Simulation summary

crystal  space group  case  theory  remark  result
rock salt NbC  -  -  r2SCAN+SOC + Boltzmann transport  the same calculation in r2SCAN missed its lab check; the mean free path is too short for Boltzmann transport to be reliable  λ_mfp at 295 K, from ρλ/ρe-ph 2.91 nm; current-weighted electron MFP at 295 K 3.04 nm
MgAl2O4 spinel  Fd-3m  B on Mg's site  DD-RSH-CAM  a lower state may be missing; the host's gap may be too wide; this method missed its lab check  E(+1/-1) - E_VBM 8.28 eV; E_CBM - E(+1/-1) 0.95 eV
aminated monoclinic HfO2(001), with 3.8 bridging NH2 and 3.8 bridging OH per nm²  -  reaction N-H* + Hf(NMe2)4 → N-Hf(NMe2)3* + HNMe2 (first ligand exchange), 1.06 nm² cell  HSE06-D3(BJ)//r2SCAN+rVV10  r2SCAN+rVV10 missed its lab check on barriers  activation energy with respect to the adsorbed reactant 0.61 eV; ETS relative to separated reactants -1.06 eV; reverse activation energy from the adsorbed products 0.71 eV; max(Ej − Ei) over all states i and later states j of the reaction path, including the desorbed state 0.61 eV
Ru(0001) with one hcp-bound O atom per four top-layer Ru atoms (2×2 periodicity)  -  Si atom (bonded to 2 H and 2 Cl) of intact adsorbed SiH2Cl2, areal coverage of 0.99 per square nanometer  PBEsol ΔSCF on r2SCAN+rVV10 geometries  not checked against measurements; at best metastable, as a reacted form is lower  work-function-corrected Si 2p3/2 BE shift (adsorbate-free surface Φ added) relative to Si coordinated by 2 H and 2 Cl in gas-phase SiH2Cl2 -1.66 eV
a-SiO2 surface at a coverage of 4.1 OH/nm²  -  band of the Si-O stretch of OH bonded to Si (mixed with the motion of the slab's own bonds; the lower in wavenumber of 2 such; 2 modes per cell) at the reacting site after the step O-H* + O-HfCl3* → (O)2HfCl2* + HCl (earlier: HfCl4 binds at O-H and loses Cl as HCl), computational cell 1.5 nm² in area  r2SCAN+rVV10  one small patch, and a learned potential made the glass; the product may have lower forms  average length of the bonds undergoing the stretching vibration 1.618 angstrom; k∥ (Cartesian, interatomic, along the bond) 28.6 eV/Å²; weight of the assigned motion in the band 55 %
pristine (-111) facet of m-ZrO2  -  surface Zr atom (bonded to 6 O, and to Cl of the adsorbate; 1.3 Å below the adsorbate-free surface's top heavy atom; one of 4 alike) beside reacted SiCl4 (split into Cl3Si (on O and Zr) and Cl (on Zr)), areal coverage of 0.75 per square nanometer  r2SCAN ΔSCF on r2SCAN+rVV10 geometries  its lab check passed, but had no case like this; other products may be lower; less sure for a transition metal in a compound  XPS chemical shift of Zr 3d5/2 from the substrate component 0.07 eV; Zr 3d5/2 CLS in the initial-state approximation, relative to the substrate peak 0.07 eV; screening component of the substrate-referenced zirconium 3d5/2 binding-energy shift 0.00 eV
Si-site-doped SiGe (F-43m) with 8.7×10²⁰ Sb atoms per cm³ (3.7% of that sublattice)  -  non-SOC calculation, ordered alloy host at its undoped r2SCAN lattice constants, periodic neutral impurity array  HSE06 on r2SCAN geometries  not checked against measurements  no. of mobile electrons per dopant atom 1; calculated band gap Eg of the undoped host 1.100 eV
near-interface Si dangling bond with three N back-bonds at Si3N4 on both polar faces of Al0.25Ga0.75N  -  1.0 Å into the amorphous Si3N4 from interface 2, the N face, (000-1), of Al0.25Ga0.75N against Si3N4, total charge 0, reaction: Si-H → bare Si + H on a nearby anion  HSE06 + transition-state theory with a kT/h prefactor  one path at one site in one model; a route with other bond changes is lower; not checked against measurements  base-10 logarithm of the zero-point-corrected forward rate in s⁻¹ at 125 °C -22.7; base-10 logarithm of the zero-point-corrected forward rate in s⁻¹ at 400 °C -7.9; decadic logarithm of the ZPVE-corrected rate constant of the reverse reaction in s⁻¹ at 125 °C -2.6; decadic logarithm of the ZPVE-corrected rate constant of the reverse reaction in s⁻¹ at 400 °C 4.0
freestanding anatase (I41/amd) TiO2 (001) slab with 4 cation layers  -  uncovered surfaces  r2SCAN on r2SCAN+rVV10 geometries  not checked against measurements  surface energy per unit area (mean of both faces) 1.18 J/m2; unsigned vacuum potential jump ΔV_vac between opposite faces 0.00 eV
dissociation of adsorbed N2 into 2 adsorbed N atoms on Ir(211) at a F precoverage of 11.0 nm⁻²  -  slab area 1.09 × 10⁻¹⁴ cm² per cell  optB88-vdW//rev-vdW-DF2  the same calculation in rev-vdW-DF2 missed its lab check on clean surfaces' barriers; the barrier may be too high, as the path starts above the reactants' lowest state; the layer rearranges into a higher form than its reference, and a lower one may exist  saddle-point energy with respect to the gaseous reactant 2.16 eV; ΔΔE_TS (covered − clean, each vs. gas phase) 1.48 eV
zinc blende AlP  -  arsenic interstitial  G₀W₀@r2SCAN + r2SCAN relaxation energies  a lower state may be missing; a charge may not be stable; not converged with the cell's size; not checked against measurements  E(+1/0) - E_VBM 1.47 eV; E(0/-1) - E_VBM 1.65 eV
intermetallic LuZn3  Pnma, No. 62  r²SCAN meta-GGA geometry, axes labelled c, a, b from longest to shortest  LAK + Boltzmann transport with a constant relaxation time  the same calculation in r2SCAN missed its lab check on Hall coefficients for a constant mean free path; a component's sign depends on the scattering that is assumed  295 K ordinary Hall coeff. (low field, B along a, − for electrons, + for holes) 5.67 ×10⁻¹⁰ m³/C; ordinary Hall coefficient for B ∥ b and ωcτ ≪ 1 at 295 K (RH < 0 for electrons) 0.113 ×10⁻¹⁰ m³/C; weak-field ordinary Hall constant at 295 K for a c-axis field (positive if hole-like) 4.17 ×10⁻¹⁰ m³/C; 295 K ordinary Hall coeff. (low field, avg. over directions, − for electrons, + for holes) 3.32 ×10⁻¹⁰ m³/C